When MoReS4 (space group P-6m2) is calculated with PBE+D3(BJ), the density of states within about 0.2 eV of the Fermi level is 0.559 states/eV per atom.
We ran PBEsol on trigonal WSiC2 (space group P3m1, No. 156) (-1% (0001) biaxial strain) and found that its density of states within about 0.2 eV of the Fermi level is 0.405 states/eV per atom.
We ran GFN1-xTB (tight binding) on SiGe (space group P63/mmc) and found that its density of states within about 0.2 eV of the Fermi level is 0.494 states/eV per atom, its mean Fermi velocity is 6.309 10⁵ m/s and its energy relative to the Imm2 structure is 379.8 meV/atom.
We ran PBEsol on purple plague (AuAl2) (space group Fm-3m) (-1.6% uniaxial strain along [001]) and found that its density of states within about 0.2 eV of the Fermi level is 0.300 states/eV per atom, its mean Fermi velocity is 10.95 10⁵ m/s, its energy relative to the unstrained cell is 1.079 meV/atom and its uniaxial stress, positive in tension is -1.270 GPa.
We ran RPBE+D3 on tetragonal AlLaGe (space group I41md, No. 109) (-0.75% uniaxial deformation along [110]) (remark: doubtful) and found that its density of states within about 0.2 eV of the Fermi level is 0.226 states/eV per atom.
When CaSrAl7Ge (space group P4mm) is calculated with PBE (remark: doubtful), the density of states within about 0.2 eV of the Fermi level is 0.351 states/eV per atom.
When Au is calculated with LAK, the density of states within about 0.2 eV of the Fermi level is 0.279 states/eV per atom and the mean Fermi velocity is 14.31 10⁵ m/s.
When rhombohedral FeMgO2 (space group R-3m, No. 166) is calculated with LDA, the density of states within about 0.2 eV of the Fermi level is 0.438 states/eV per atom, the mean Fermi velocity is 1.955 10⁵ m/s, the spin polarisation near the Fermi level is -100 % and the largest spin moment on one atom is 3.516 μB.
We ran PBE on a freestanding sheet of TaZrHfS6 (both in-plane lattice constants changed by +3%) and found that its density of states within about 0.2 eV of the Fermi level is 0.407 states/eV per atom, its energy relative to the unstrained cell is 18.61 meV/atom and its mean in-plane stress, positive in tension is 2.589 N/m.
When trigonal PtIr (space group P-3m1, No. 164) is calculated with PBEsol, the density of states within about 0.2 eV of the Fermi level is 1.481 states/eV per atom.
When orthorhombic CuCaOS (space group Pmmm, No. 47) is calculated with PBE (remark: doubtful), the density of states within about 0.2 eV of the Fermi level is 0.251 states/eV per atom.
When tetragonal ordered Zr0.4Ti0.6N (space group I4/mmm, No. 139) (+1.5% (001) biaxial strain) is calculated with PBEsol, the density of states within about 0.2 eV of the Fermi level is 0.427 states/eV per atom, the energy relative to the unstrained cell is 9.092 meV/atom and the mean in-plane stress, positive in tension is 8.949 GPa.
When orthorhombic NiPdCoSi6 (space group Imm2, No. 44) (-1.6% uniaxial deformation along [010]) is calculated with PBEsol, the density of states within about 0.2 eV of the Fermi level is 0.166 states/eV per atom, the energy relative to the unstrained cell is 1.137 meV/atom and the uniaxial stress, positive in tension is -1.471 GPa.
When monoclinic MnVTa2 (space group P2/m, No. 10) is calculated with LDA, the density of states within about 0.2 eV of the Fermi level is 0.901 states/eV per atom and the mean Fermi velocity is 4.056 10⁵ m/s.
When a freestanding sheet of SbVN2Cl2 (both in-plane lattice constants changed by -0.8%) is calculated with PBEsol, the density of states within about 0.2 eV of the Fermi level is 0.386 states/eV per atom, the energy relative to the unstrained cell is 1.196 meV/atom and the mean in-plane stress, positive in tension is -1.020 N/m.
When CsLaTi2S6 (space group P-6m2) (at 1.5 GPa) is calculated with r2SCAN, the density of states within about 0.2 eV of the Fermi level is 0.221 states/eV per atom.
We ran AM05 on Ti2V2Si3Pd (space group Pm) (+2% uniaxial strain along [001], other dimensions held) and found that its density of states within about 0.2 eV of the Fermi level is 0.743 states/eV per atom.
When tetragonal SnCdS2 (space group P4mm, No. 99) (under an applied pressure of 2 GPa) is calculated with rev-vdW-DF2 (remark: doubtful), the density of states within about 0.2 eV of the Fermi level is 0.222 states/eV per atom.
We ran RPBE on hcp Ru (space group P63/mmc) (-2.4% biaxial strain in the (10-10) plane) and found that its density of states within about 0.2 eV of the Fermi level is 0.789 states/eV per atom and its mean Fermi velocity is 6.846 10⁵ m/s.
We ran LDA on Heusler FeCo2Ge (space group Fm-3m) (at 5 GPa) (remark: doubtful) and found that its density of states within about 0.2 eV of the Fermi level is 0.968 states/eV per atom and its spin polarisation near the Fermi level is -57.37 %.
When orthorhombic NiPtCoRu (space group Pmmm, No. 47) is calculated with PBE, the density of states within about 0.2 eV of the Fermi level is 1.560 states/eV per atom, the mean Fermi velocity is 2.641 10⁵ m/s, the spin polarisation near the Fermi level is -4.38 % and the largest spin moment on one atom is 1.595 μB.
When NaLiNbS2 (space group P3m1) is calculated with PBE+D3(BJ), the density of states within about 0.2 eV of the Fermi level is 0.440 states/eV per atom.
We ran PBEsol on hexagonal Co3Hf3Ge2Si (space group P-62m, No. 189) (using the Ti3Co3Ge2Si cell parameters) and found that its density of states within about 0.2 eV of the Fermi level is 0.641 states/eV per atom.
When cubic SnCu (space group Pm-3m, No. 221) is calculated with PBE, the density of states within about 0.2 eV of the Fermi level is 0.403 states/eV per atom and the mean Fermi velocity is 12.14 10⁵ m/s.
We ran MS2 on a freestanding sheet of ZrTe2 and found that its density of states within about 0.2 eV of the Fermi level is 0.271 states/eV per atom.
We ran PBE on orthorhombic PtPd (space group Imm2, No. 44) and found that its density of states within about 0.2 eV of the Fermi level is 1.771 states/eV per atom.
We ran LAK on SnGe (space group F-43m) (remark: doubtful) and found that its density of states within about 0.2 eV of the Fermi level is 0.011 states/eV per atom and its energy relative to the I-4m2 structure is -400.0 meV/atom.
We ran PBE on cubic NiMo2 (space group Fm-3m, No. 225) and found that its density of states within about 0.2 eV of the Fermi level is 1.245 states/eV per atom.
We ran LDA (VWN) on Ta2CrC3 (space group P-3m1) and found that its density of states within about 0.2 eV of the Fermi level is 0.501 states/eV per atom, its spin polarisation near the Fermi level is 34.15 % and its largest spin moment on one atom is 1.412 μB.
When hexagonal AlB2 (space group P6/mmm, No. 191) (+2.25% (10-10) biaxial strain) is calculated with WC (remark: doubtful), the density of states within about 0.2 eV of the Fermi level is 0.132 states/eV per atom.
When monoclinic VHfN2F2 (space group Pm, No. 6) (+2.25% [100]/[010] shear strain) is calculated with RPBE, the density of states within about 0.2 eV of the Fermi level is 0.380 states/eV per atom, the spin polarisation near the Fermi level is 100 % and the largest spin moment on one atom is 1.046 μB.
We ran PBEsol on tetragonal ZrZnO2Se (space group P4/mmm, No. 123) (using the CdZrO2Se cell parameters) and found that its density of states within about 0.2 eV of the Fermi level is 0.283 states/eV per atom.